{"formula": "strontium hafnium tin oxide (Sr4Hf3SnO12)", "sg": "P-1", "xc": "r2SCAN", "electronic permittivity": 4.01, "ionic permittivity": 20.6, "refractive index": 2.00, "birefringence": 0.009, "reflectance below the gap": 0.112, "electronic polarisability [Å³ per formula unit]": 32.4}
{"formula": "Al2GeTe", "sg": "I-42d", "xc": "r²SCAN+rVV10", "isochoric specific heat at 298 K [J/(g K)]": 0.355}
{"formula": "barium strontium calcium telluride (Ba2SrCaTe4)", "sg": "P2/m", "case": "holes", "xc": "r²SCAN + spin-orbit coupling", "Seebeck coefficient at 900 K (doping 1e+18 per cm³) [μV/K]": 622, "Seebeck coefficient at 900 K (doping 1e+19 per cm³) [μV/K]": 425, "Seebeck coefficient at 900 K (doping 1e+20 per cm³) [μV/K]": 235, "Seebeck coefficient at 900 K (doping 1e+21 per cm³) [μV/K]": 85}
{"formula": "Y2Te4O11", "sg": "C2/c", "xc": "r2SCAN", "mean phonon frequency (Y) [cm-1]": 180, "mean phonon frequency (Te) [cm-1]": 184, "mean phonon frequency (O) [cm-1]": 413}
{"formula": "zinc fluoride (ZnF3)", "sg": "R-3c", "case": "temp. 300 K", "xc": "r2SCAN", "frequency below which heat is carried (50%) [cm-1]": 69, "frequency below which heat is carried (90%) [cm-1]": 274}
{"formula": "La2FeSbO7", "sg": "Imma", "case": "temp. 300 K", "xc": "r²SCAN+U", "lattice thermal conductivity (a) [W/(m K)]": 2.4, "lattice thermal conductivity (b) [W/(m K)]": 3.2, "lattice thermal conductivity (c) [W/(m K)]": 2.8}
{"formula": "InPS4", "sg": "I-4", "case": "temp. 600 K", "xc": "r2SCAN", "frequency below which heat is carried (50%) [cm-1]": 39, "frequency below which heat is carried (90%) [cm-1]": 63}
{"formula": "Sc4Zr3O12", "sg": "P1", "xc": "HSE06", "electronic permittivity": 4.27, "refractive index": 2.07, "birefringence": 0.031, "reflectance below the gap": 0.121, "electronic polarisability [Å³ per formula unit]": 27.8}
{"formula": "LaScGeO5", "sg": "C2/c", "case": "electrons", "xc": "r²SCAN + spin-orbit coupling", "highest power factor over relaxation time (300 K) [×10¹⁰ W/(m K² s)]": 3.0, "highest power factor over relaxation time (600 K) [×10¹⁰ W/(m K² s)]": 7.5, "highest power factor over relaxation time (900 K) [×10¹⁰ W/(m K² s)]": 12}
{"formula": "Sc3Sb2Te", "sg": "Immm", "xc": "r2SCAN", "resistivity at 300 K (a) [μΩ cm]": 21, "resistivity at 300 K (b) [μΩ cm]": 20, "resistivity at 300 K (c) [μΩ cm]": 22}
{"formula": "NaSm3SiS7", "sg": "P63", "xc": "HSE06", "electronic permittivity": 6.04, "refractive index": 2.46, "birefringence": 0.023, "reflectance below the gap": 0.178, "electronic polarisability [Å³ per formula unit]": 38.3}
{"formula": "MgAl2Si6O16", "sg": "P1", "case": "holes", "xc": "r²SCAN + spin-orbit coupling", "remark": "The holes are so heavy that they may hop rather than move in bands, which the calculation assumes", "highest power factor over relaxation time (300 K) [×10¹⁰ W/(m K² s)]": 2.6, "highest power factor over relaxation time (600 K) [×10¹⁰ W/(m K² s)]": 2.6, "highest power factor over relaxation time (900 K) [×10¹⁰ W/(m K² s)]": 2.9}